{"compound": "4H-SiC", "space_group": "P6_3mc", "system": "substitutional N impurity at the C site next to a C monovacancy (NC–VC), one C(h) and one C(k) site, total magnetic moment 0 μB in charge state +1 and 1 μB in charge state 0, metastable configuration for charge 0", "method": "HSE06 + one-dimensional multiphonon theory", "remark": "other routes probably dominate; such values missed their lab check badly, and real capture can be far faster", "hole capture cross section by direct multiphonon emission at 300 K for the defect in charge state 0 [cm²]": 8.6e-23, "hole capture cross section by direct multiphonon emission at 150 K for the defect in charge state 0 [cm²]": 2e-23, "hole capture cross section by direct multiphonon emission at 450 K for the defect in charge state 0 [cm²]": 4.3e-22, "C_p (300 K, direct multiphonon capture, defect charge q = 0 before capture) [cm³/s]": 7.8e-16, "E_a(σ_p) near 300 K, q = 0 before capture [eV]": 0.08}
{"compound": "α-Al2O3", "system": "substitutional Pt impurity at the Al site (PtAl), M_tot = 2 μ_B at q = -1, M_tot = 1 μ_B at q = -2", "method": "r2SCAN + one-dimensional multiphonon theory with HSE06 coupling", "remark": "one charge is never the lowest (negative U); other routes probably dominate; such values missed their lab check badly, and real capture can be far faster", "direct NMP electron capture cross section, 300 K, charge state -1 [cm²]": 1.2e-17}
{"compound": "bixbyite In2O3", "space_group": "Ia-3", "system": "Cd on In's site, on the In site with 6 O neighbours at a mean 2.19 Å, net spin 2 μB at charge +1 and 1 μB at charge 0", "method": "DD-r2SCAN + one-dimensional multiphonon theory with HSE06 coupling", "remark": "the same atoms are lower as another defect; other routes probably dominate; such values missed their lab check badly, and real capture can be far faster", "direct NMP electron capture cross section, 300 K, charge state +1 [cm²]": 2.2e-23}
{"compound": "alpha-quartz SiO2", "system": "substitutional Mg impurity at the Si site next to an O monovacancy (MgSi–VO), net magnetization 0 μB (q = 0), 1 μB (q = -1), metastable geometry for q = 0", "method": "HSE06 + one-dimensional multiphonon theory", "remark": "it has rearranged away from the named sites; the carrier changes its orbital on the way; one vibration describes it poorly; from an extrapolated curve; near or past the s-wave limit, so it only shows fast capture; depends on where the coupling is taken; such values missed their lab check badly, and real capture can be far faster", "direct NMP electron capture cross section, 300 K, charge state 0 [cm²]": 5.1e-14, "direct NMP electron capture cross section, 150 K, charge state 0 [cm²]": 5.2e-14, "direct NMP electron capture cross section, 450 K, charge state 0 [cm²]": 5e-14, "direct multiphonon electron capture coefficient at 300 K for the defect in charge state 0 [cm³/s]": 8.5e-07, "apparent activation energy for thermally activated electron capture, from σ_n(T) near 300 K, capture at charge 0 [eV]": 0.00}
{"compound": "zinc-blende GaAs", "space_group": "F-43m", "system": "interstitial Rh, net spin 1 μB at charge 0 and 0 μB at charge -1", "method": "HSE06 + one-dimensional multiphonon theory", "remark": "one vibration describes it poorly; other routes probably dominate; such values missed their lab check badly, and real capture can be far faster", "direct NMP electron capture cross section, 300 K, charge state 0 [cm²]": 7.1e-23, "direct NMP electron capture cross section, 150 K, charge state 0 [cm²]": 4.8e-23, "direct NMP electron capture cross section, 450 K, charge state 0 [cm²]": 6.9e-23, "direct multiphonon electron capture coefficient at 300 K for the defect in charge state 0 [cm³/s]": 3.4e-15, "apparent activation energy for thermally activated electron capture, from σ_n(T) near 300 K, capture at charge 0 [eV]": 0.00}
{"compound": "c-Si", "system": "substitutional In impurity next to a substitutional Se impurity (InSi–SeSi), M_tot = 0 μ_B at q = +1, M_tot = 1 μ_B at q = 0", "method": "DD-r2SCAN + one-dimensional multiphonon theory with HSE06 coupling", "remark": "from an extrapolated curve; other routes probably dominate; such values missed their lab check badly, and real capture can be far faster", "direct NMP electron capture cross section, 300 K, charge state +1 [cm²]": 1.1e-16}
{"compound": "zinc-blende CdTe", "space_group": "F-43m", "system": "substitutional Sb impurity at the Cd site (SbCd), M_tot = 1 μ_B at q = +2, M_tot = 0 μ_B at q = +1", "method": "HSE06 + one-dimensional multiphonon theory", "remark": "other routes probably dominate; such values missed their lab check badly, and real capture can be far faster", "hole capture cross section by direct multiphonon emission at 300 K for the defect in charge state +1 [cm²]": 4.5e-20, "hole capture cross section by direct multiphonon emission at 150 K for the defect in charge state +1 [cm²]": 1.1e-20, "hole capture cross section by direct multiphonon emission at 450 K for the defect in charge state +1 [cm²]": 7.2e-20, "C_p (300 K, direct multiphonon capture, defect charge q = +1 before capture) [cm³/s]": 5.9e-13, "E_a(σ_p) near 300 K, q = +1 before capture [eV]": 0.04}
{"compound": "rutile (TiO2)", "system": "Ti monovacancy (VTi), M_tot = 1 μ_B at q = -3, M_tot = 0 μ_B at q = -4", "method": "HSE06 + one-dimensional multiphonon theory", "remark": "one charge is never the lowest (negative U); an unsure charge correction; depends on the cell's size; the host also self-traps holes; from an extrapolated curve; other routes probably dominate; such values missed their lab check badly, and real capture can be far faster", "hole capture cross section by direct multiphonon emission at 300 K for the defect in charge state -4 [cm²]": 4.3e-17, "hole capture cross section by direct multiphonon emission at 150 K for the defect in charge state -4 [cm²]": 6.8e-19, "hole capture cross section by direct multiphonon emission at 450 K for the defect in charge state -4 [cm²]": 2.8e-16, "C_p (300 K, direct multiphonon capture, defect charge q = -4 before capture) [cm³/s]": 3.1e-10, "E_a(σ_p) near 300 K, q = -4 before capture [eV]": 0.14}
{"compound": "bixbyite yttrium oxide", "system": "substitutional manganese impurity at the yttrium site, yttrium site having 6 oxygen neighbours, mean distance 2.28 Å, excess of spin-up over spin-down worth 4 μB at charge 0 and 5 μB at charge -1", "method": "HSE06 + one-dimensional multiphonon theory", "remark": "the carrier changes its orbital on the way; the host also self-traps holes; from an extrapolated curve; other routes probably dominate; such values missed their lab check badly, and real capture can be far faster", "hole capture cross section by direct multiphonon emission at 300 K for the defect in charge state -1 [cm²]": 4.9e-17, "hole capture cross section by direct multiphonon emission at 150 K for the defect in charge state -1 [cm²]": 2.5e-17, "hole capture cross section by direct multiphonon emission at 450 K for the defect in charge state -1 [cm²]": 8.5e-17, "C_p (300 K, direct multiphonon capture, defect charge q = -1 before capture) [cm³/s]": 3.4e-10, "E_a(σ_p) near 300 K, q = -1 before capture [eV]": 0.04}
{"compound": "zinc-blende GaP", "space_group": "F-43m", "system": "substitutional Sb impurity at the Ga site (SbGa), M_tot = 0 μ_B at q = 0, M_tot = 1 μ_B at q = -1", "method": "r2SCAN + one-dimensional multiphonon theory with HSE06 coupling", "remark": "one charge would lose its carrier to a band; such values missed their lab check badly, and real capture can be far faster", "direct NMP electron capture cross section, 300 K, charge state 0 [cm²]": 3.7e-16}
{"compound": "rutile GeO2", "space_group": "P42/mnm", "system": "Fe on Ge's site, net spin 2 μB at charge 0 and 3 μB at charge -1, in a metastable form at charge -1", "method": "HSE06 + one-dimensional multiphonon theory", "remark": "a lower electronic state was found; depends on where the coupling is taken; such values missed their lab check badly, and real capture can be far faster", "direct NMP electron capture cross section, 300 K, charge state 0 [cm²]": 1.8e-19, "direct NMP electron capture cross section, 150 K, charge state 0 [cm²]": 1.9e-19, "direct NMP electron capture cross section, 450 K, charge state 0 [cm²]": 2.2e-19, "direct multiphonon electron capture coefficient at 300 K for the defect in charge state 0 [cm³/s]": 4e-12, "apparent activation energy for thermally activated electron capture, from σ_n(T) near 300 K, capture at charge 0 [eV]": 0.01}
{"compound": "monoclinic HfO2", "system": "substitutional Si impurity at the Hf site next to a substitutional W impurity at the Hf site (SiHf–WHf), M_tot = 1 μ_B at q = +3, M_tot = 0 μ_B at q = +2", "method": "HSE06 + one-dimensional multiphonon theory", "remark": "the same atoms are lower as another defect; the host also self-traps holes; the repulsion is overstated; such values missed their lab check badly, and real capture can be far faster", "hole capture cross section by direct multiphonon emission at 300 K for the defect in charge state +2 [cm²]": 1.2e-23, "hole capture cross section by direct multiphonon emission at 450 K for the defect in charge state +2 [cm²]": 5e-22, "C_p (300 K, direct multiphonon capture, defect charge q = +2 before capture) [cm³/s]": 7.6e-17, "E_a(σ_p) near 300 K, q = +2 before capture [eV]": 0.27}
{"compound": "rutile SnO2", "space_group": "P4_2/mnm", "system": "substitutional Zn impurity at the Sn site (ZnSn), M_tot = 1 μ_B at q = -1, M_tot = 0 μ_B at q = -2", "method": "HSE06 + one-dimensional multiphonon theory", "remark": "the carrier changes its orbital on the way; from an extrapolated curve; near or past the s-wave limit, so it only shows fast capture; such values missed their lab check badly, and real capture can be far faster", "hole capture cross section by direct multiphonon emission at 300 K for the defect in charge state -2 [cm²]": 2.9e-12, "hole capture cross section by direct multiphonon emission at 150 K for the defect in charge state -2 [cm²]": 6.4e-12, "hole capture cross section by direct multiphonon emission at 450 K for the defect in charge state -2 [cm²]": 1.7e-12, "C_p (300 K, direct multiphonon capture, defect charge q = -2 before capture) [cm³/s]": 2.9e-05, "E_a(σ_p) near 300 K, q = -2 before capture [eV]": -0.03}
{"compound": "ZB InP", "system": "substitutional Bi impurity at the In site (BiIn), M_tot = 0 μ_B at q = +2, M_tot = 1 μ_B at q = +1", "method": "DD-r2SCAN + one-dimensional multiphonon theory with HSE06 coupling", "remark": "other routes probably dominate; such values missed their lab check badly, and real capture can be far faster", "hole capture cross section by direct multiphonon emission at 300 K for the defect in charge state +1 [cm²]": 4.3e-19}
{"compound": "β-Ga2O3", "space_group": "C2/m", "system": "C on O's site next to interstitial H, on the O site with 3 Ga neighbours at a mean 1.91 Å, net spin 1 μB at charge +2 and 0 μB at charge +1, in a metastable form at charge +1", "method": "r2SCAN + one-dimensional multiphonon theory with HSE06 coupling", "remark": "it has rearranged away from the named sites; one charge is never the lowest (negative U); from an extrapolated curve; other routes probably dominate; such values missed their lab check badly, and real capture can be far faster", "direct NMP electron capture cross section, 300 K, charge state +2 [cm²]": 1.2e-14}
{"compound": "ZrHfO4", "space_group": "Pc", "system": "substitutional Fe impurity at the Hf site (FeHf), M_tot = 5 μ_B at q = +1, M_tot = 6 μ_B at q = 0", "method": "DD-r2SCAN + one-dimensional multiphonon theory with HSE06 coupling", "remark": "the same atoms are lower as another defect; the spin is unsure; the host also self-traps holes; such values missed their lab check badly, and real capture can be far faster", "hole capture cross section by direct multiphonon emission at 300 K for the defect in charge state 0 [cm²]": 2.1e-15}
{"compound": "diamond-cubic Ge", "space_group": "Fd-3m", "system": "substitutional S impurity next to interstitial F (S(Ge)–F(i)), M_tot = 1 μ_B at q = 0, M_tot = 0 μ_B at q = -1", "method": "HSE06 + one-dimensional multiphonon theory", "remark": "one charge is never the lowest (negative U); it has rearranged away from the named sites; one vibration describes it poorly; such values missed their lab check badly, and real capture can be far faster", "direct NMP electron capture cross section, 300 K, charge state 0 [cm²]": 1.7e-15, "direct NMP electron capture cross section, 150 K, charge state 0 [cm²]": 2.2e-16, "direct NMP electron capture cross section, 450 K, charge state 0 [cm²]": 2.8e-15, "direct multiphonon electron capture coefficient at 300 K for the defect in charge state 0 [cm³/s]": 4.2e-08, "apparent activation energy for thermally activated electron capture, from σ_n(T) near 300 K, capture at charge 0 [eV]": 0.05}
{"compound": "wurtzite GaN", "system": "substitutional Mn impurity at the Ga site next to a substitutional Sn impurity at the Ga site (MnGa–SnGa), M_tot = 4 μ_B at q = +1, M_tot = 5 μ_B at q = 0", "method": "HSE06 + one-dimensional multiphonon theory", "remark": "other routes probably dominate; such values missed their lab check badly, and real capture can be far faster", "direct NMP electron capture cross section, 300 K, charge state +1 [cm²]": 1.8e-19, "direct NMP electron capture cross section, 150 K, charge state +1 [cm²]": 1e-19, "direct NMP electron capture cross section, 450 K, charge state +1 [cm²]": 5.5e-19, "direct multiphonon electron capture coefficient at 300 K for the defect in charge state +1 [cm³/s]": 4.8e-12, "apparent activation energy for thermally activated electron capture, from σ_n(T) near 300 K, capture at charge +1 [eV]": 0.05}
{"compound": "ZnGaInO4", "space_group": "P2/m", "system": "substitutional Li impurity at the Zn site next to a substitutional Sn impurity at the Ga site (LiZn–SnGa), ordered cations, spin moment of 1 μB in the +1 charge state and 0 μB in the 0 charge state", "method": "DD-r2SCAN + one-dimensional multiphonon theory with HSE06 coupling", "remark": "from an extrapolated curve; such values missed their lab check badly, and real capture can be far faster", "hole capture cross section by direct multiphonon emission at 300 K for the defect in charge state 0 [cm²]": 8.9e-15}
{"compound": "w-AlN", "system": "substitutional Zn impurity at the Al site next to an Al monovacancy (ZnAl–VAl), M_tot = 3 μ_B at q = -1, M_tot = 2 μ_B at q = -2", "method": "HSE06 + one-dimensional multiphonon theory", "remark": "the spin is unsure; the pair isn't bound at some charges; from an extrapolated curve; other routes probably dominate; such values missed their lab check badly, and real capture can be far faster", "hole capture cross section by direct multiphonon emission at 300 K for the defect in charge state -2 [cm²]": 1.2e-21, "hole capture cross section by direct multiphonon emission at 150 K for the defect in charge state -2 [cm²]": 1.4e-21, "hole capture cross section by direct multiphonon emission at 450 K for the defect in charge state -2 [cm²]": 2.2e-21, "C_p (300 K, direct multiphonon capture, defect charge q = -2 before capture) [cm³/s]": 1.1e-14, "E_a(σ_p) near 300 K, q = -2 before capture [eV]": 0.02}
{"compound": "tetragonal TiSrO3", "space_group": "I4/mcm", "system": "substitutional Mn impurity at the Ti site (MnTi), M_tot = 4 μ_B at q = -1, M_tot = 5 μ_B at q = -2", "method": "r2SCAN + one-dimensional multiphonon theory with HSE06 coupling", "remark": "the carrier changes its orbital on the way; one charge would lose its carrier to a band; depends on the cell's size; may include a distortion of the host itself; from an extrapolated curve; other routes probably dominate; such values missed their lab check badly, and real capture can be far faster", "hole capture cross section by direct multiphonon emission at 300 K for the defect in charge state -2 [cm²]": 2.2e-20}
{"compound": "sinoite (Si2N2O)", "system": "substitutional Cu impurity at the Si site (CuSi), M_tot = 2 μ_B at q = -1, M_tot = 1 μ_B at q = -2", "method": "HISS + one-dimensional multiphonon theory with HSE06 coupling", "remark": "other routes probably dominate; depends on where the coupling is taken; such values missed their lab check badly, and real capture can be far faster", "hole capture cross section by direct multiphonon emission at 300 K for the defect in charge state -2 [cm²]": 2.6e-21}
{"compound": "wurtzite ZnO", "space_group": "P6_3mc", "system": "substitutional Ir impurity at the Zn site (IrZn), M_tot = 1 μ_B at q = +2, M_tot = 2 μ_B at q = +1", "method": "HSE06 + one-dimensional multiphonon theory", "remark": "depends on where the coupling is taken; such values missed their lab check badly, and real capture can be far faster", "hole capture cross section by direct multiphonon emission at 300 K for the defect in charge state +1 [cm²]": 3.9e-18, "hole capture cross section by direct multiphonon emission at 150 K for the defect in charge state +1 [cm²]": 2.9e-19, "hole capture cross section by direct multiphonon emission at 450 K for the defect in charge state +1 [cm²]": 1.4e-17, "C_p (300 K, direct multiphonon capture, defect charge q = +1 before capture) [cm³/s]": 3.4e-11, "E_a(σ_p) near 300 K, q = +1 before capture [eV]": 0.09}
{"compound": "m-ZrO2", "system": "interstitial C (C(i)), net magnetization 1 μB (q = +3), 0 μB (q = +2), metastable geometry for q = +2", "method": "r2SCAN + one-dimensional multiphonon theory with HSE06 coupling", "remark": "one charge is never the lowest (negative U); other routes probably dominate; near or past the s-wave limit, so it only shows fast capture; such values missed their lab check badly, and real capture can be far faster", "direct NMP electron capture cross section, 300 K, charge state +3 [cm²]": 2.3e-14}
{"compound": "MgO", "space_group": "Fm-3m", "system": "Mg monovacancy (VMg), M_tot = 1 μ_B at q = -1, M_tot = 0 μ_B at q = -2", "method": "HSE06 + one-dimensional multiphonon theory", "remark": "from an extrapolated curve; near or past the s-wave limit, so it only shows fast capture; such values missed their lab check badly, and real capture can be far faster", "hole capture cross section by direct multiphonon emission at 300 K for the defect in charge state -2 [cm²]": 6.4e-13, "hole capture cross section by direct multiphonon emission at 150 K for the defect in charge state -2 [cm²]": 1.3e-12, "hole capture cross section by direct multiphonon emission at 450 K for the defect in charge state -2 [cm²]": 4.2e-13, "C_p (300 K, direct multiphonon capture, defect charge q = -2 before capture) [cm³/s]": 5e-06, "E_a(σ_p) near 300 K, q = -2 before capture [eV]": -0.03}